Calculated properties

[HSE06] Rb2AuCuTe2 (space group P-6m2), on the lattice of K2AuCuTe2: calculated minimum direct band gap = 0.463 eV
[HSE06] Ca3Se2Te (space group P-3m1), at 1 gigapascals: calculated minimum direct band gap = 3.213 eV